Computed values

| Formula | Symmetry | Functional | Result |
|---|---|---|---|
| tetragonal YRh2Sb2 | No. 129 | r²SCAN | magnetization 0.040 T; degree of spin polarisation at the Fermi energy 7 % |
| monoclinic Ni3GeP | No. 8 | r²SCAN | nearest-neighbour bond length d(Ni–P) 2.23 Å; nearest-neighbour bond length d(Ni–Ge) 2.35 Å |
| Na4GeS4 | P-421c | r²SCAN | ΔEf -1.14 eV per atom |
| orthorhombic Ca5GeBi2 | No. 62 | r²SCAN+rVV10 shifted to the HSE06 gap | refractive index na at 589 nm 4.27; n (E ∥ b, λ = 589 nm) 4.04; refractive index for 589 nm light polarised parallel to the c-axis 4.26 |
| orthorhombic Ba2Sn3Sb6 | No. 62 | r²SCAN+rVV10 | calculated Eg 0.15 eV |
| hexagonal Hf6MnSb2 | No. 189 | r²SCAN | volume per atom 20.9 Å3/atom |
| tetragonal Ta4Nb5W | No. 123 | r²SCAN | Drude plasma energy ħΩ_p 7.69 eV; root-mean-square Fermi velocity 5.77 ×10⁵ m/s; bulk resistivity × electron mean free path 5.13 ×10⁻¹⁶ Ω m²; minimum unscreened plasma frequency 6.51 eV; maximum plasma energy ħω_p 8.22 eV; resistivity–mean free path product along the best axis 4.42 ×10⁻¹⁶ Ω m² |
| hexagonal ScZrCSe | No. 186 | r²SCAN | real part of the relative permittivity at 633 nm 9.2; ε2 at 633 nm 9.6 |
| Ca2Cu4AuAs3 | P-4m2 | r²SCAN | calculated Eg 0.00 eV |
| tetragonal CaGaSn2 | No. 139 | r²SCAN | ρλ product along the least favorable axis 12.6 ×10⁻¹⁶ Ω m² |
| monoclinic KSbSiS4 | No. 14 | r²SCAN+rVV10 | volume per atom 25.5 Å3/atom |
| C7H6CuIN4 | C2 | r²SCAN+rVV10 | 1s orbital population per H atom (occupied states) 0.6; normalized first moment of the occupied H 1s projected density of states about the VBM -7.59 eV; 5p orbital population per I atom (occupied states) 5.6; normalized first moment of the occupied I 5p projected density of states about the VBM -2.43 eV |
| rhombohedral NdAlH6 | No. 166 | r²SCAN | 5d orbital population per Nd atom (occupied states) 1.9; normalized first moment of the occupied Nd 5d projected density of states about the VBM -2.68 eV; 3p orbital population per Al atom (occupied states) 1.8; normalized first moment of the occupied Al 3p projected density of states about the VBM -3.34 eV; 1s orbital population per H atom (occupied states) 1.2; normalized first moment of the occupied H 1s projected density of states about the VBM -2.73 eV |
| monoclinic C12H11ClN4O2Pd | No. 12 | r²SCAN+rVV10 | calculated Eg 1.40 eV |
| rhombohedral Y4Mg3Al | No. 166 | r²SCAN | 4d orbital population per Y atom (occupied states) 2.4; yttrium 4d band centre (filled states only, Fermi level at zero) -1.21 eV; 3p orbital population per Al atom (occupied states) 2.7; aluminum 3p band centre (filled states only, Fermi level at zero) -1.69 eV |
| tetragonal Ga2BiP | No. 122 | r²SCAN+rVV10 | normalized first moment of the occupied Bi 6p projected density of states about the VBM -2.62 eV; 3p orbital population per P atom (occupied states) 3.7; normalized first moment of the occupied P 3p projected density of states about the VBM -3.88 eV |
| orthorhombic Ba2Ge2Bi | No. 65 | r²SCAN+rVV10 | bismuth 6s band centre (filled states only, Fermi level at zero) -10.44 eV; 6p orbital population per Bi atom (occupied states) 4.1; bismuth 6p band centre (filled states only, Fermi level at zero) -1.81 eV |
| monoclinic C7H8FNO2S | No. 14 | r²SCAN+rVV10 | S quadrupolar coupling magnitude 7.03 MHz; highest S NQR frequency 3.72 MHz; principal component of the electric field gradient at the fluorine site 27.5 ×10²¹ V/m²; asymmetry parameter η of the F EFG tensor 0.15 |
| monoclinic Na4PbSi2Se6 | No. 5 | r²SCAN+rVV10 | ΔEf -1.01 eV per atom |
| monoclinic ZnAtO3(OH) | No. 9 | r²SCAN | E_hull 56 meV per atom; crystal density 5.69 g cm⁻³; SOC-corrected formation energy -0.743 eV per atom |
| NaAlH4 | I41/a | r²SCAN | B0 21 GPa |
| triclinic C24H22Cl2CoN6O2 | No. 2 | r²SCAN+rVV10 | VBM offset between the two spin channels 0.32 eV; conduction band edge splitting ΔEc between spin channels 0.53 eV |
| Rb2SrPuO6 | Fm-3m | r²SCAN | average volume of rubidium atoms by Bader partitioning 24.5 Å³; average volume of strontium atoms by Bader partitioning 16.8 Å³; average volume of plutonium atoms by Bader partitioning 12.3 Å³; average volume of oxygen atoms by Bader partitioning 16.0 Å³ |
| Nb5W4Rh | P4/mmm | r²SCAN | B0 240 GPa |
| tetragonal RbCdIn6 | No. 123 | r²SCAN | average volume of rubidium atoms by Bader partitioning 28.2 Å³; average volume of cadmium atoms by Bader partitioning 24.6 Å³; average volume of indium atoms by Bader partitioning 31.0 Å³ |
| monoclinic Y3Ru2Zn4 | No. 12 | r²SCAN | interband imaginary permittivity ε″ at 0.5 eV 52; interband imaginary permittivity ε″ at 0.75 eV 48; interband imaginary permittivity ε″ at 1 eV 37; interband imaginary permittivity ε″ at 1.25 eV 34; interband imaginary permittivity ε″ at 1.5 eV 27; interband imaginary permittivity ε″ at 2 eV 21 |
| orthorhombic Sn2IF3 | No. 20 | r²SCAN | E_hull 0.0 meV per atom; atomization energy per atom 3.68 eV per atom; crystal density 4.98 g cm⁻³; SOC-corrected formation energy -1.931 eV per atom |
| NbFe4Au | F-43m | r²SCAN | real part of the relative permittivity at 633 nm -0.05; ε2 at 633 nm 24 |
| tetragonal LaRhPdSbAs | No. 129 | r²SCAN | ρλ product along the least favorable axis 22.5 ×10⁻¹⁶ Ω m² |
| Sc2PdAl6 | P-3m1 | r²SCAN | interband imaginary permittivity ε″ at 3 eV 16; interband imaginary permittivity ε″ at 5 eV 8.5 |
| monoclinic Na3Y2InO6 | No. 12 | r²SCAN | average volume of sodium atoms by Bader partitioning 8.3 Å³; average volume of yttrium atoms by Bader partitioning 12.3 Å³; average volume of indium atoms by Bader partitioning 12.3 Å³; average volume of oxygen atoms by Bader partitioning 16.3 Å³ |
| tetragonal SrZrRh | No. 129 | r²SCAN | mean imaginary dielectric constant ε₂ due to interband transitions at wavelengths of 800 to 2500 nm 19 |